formula; symmetry; functional; result
NbSbO₄; Cc; at 0 K, r2SCAN; "largest clamped electro-optic coefficient 31.47 pm/V; maximum clamped electro-optic figure of merit n³r 431.7 pm/V; maximum clamped n³r/ε (ε along the applied field) 11.59 pm/V"
RbBaIrH₆; F4̄3m; at 0 K, PBEsol; "largest clamped electro-optic coefficient 7.44 pm/V; maximum clamped electro-optic figure of merit n³r 51.7 pm/V; maximum clamped n³r/ε (ε along the applied field) 6.15 pm/V"
Rb₂Br₃ClF₂; P4/nmm; at 0 K, the Pockels tensor; "largest clamped electro-optic coefficient 0.00 pm/V; maximum clamped n³r/ε (ε along the applied field) 0.00 pm/V; maximum clamped electro-optic figure of merit n³r 0.0 pm/V"
Li3NbO4; C2; at 0 K, r2SCAN; "largest clamped electro-optic coefficient 75.21 pm/V; maximum clamped electro-optic figure of merit n³r 684.2 pm/V; maximum clamped n³r/ε (ε along the applied field) 6.76 pm/V"